First-principles data

Ag2In (P-62m), Al substituting for In (site 1 of 2), 1 in 9 by LDA (remark: doubtful: it includes the strain energy of another functional's geometry) → energy of substitution -0.25 eV
LaBiAl2O6 (R3), Pb substituting for Bi, 1 in 4 by r2SCAN+rVV10 → energy of substitution 1.20 eV
Ca₃Pd₉B₂Sn (P-3m1, no. 164), Zr_Ca (12-fold site), substituted fraction x = 1/6 by PET-OMAD-S (machine-learned potential) → energy of substitution -0.25 eV
CuO (P42/mmc), Cr substituting for Cu, 1 in 16 by r2SCAN+rVV10 (remark: doubtful: it includes the strain energy of another functional's geometry) → energy of substitution -3.89 eV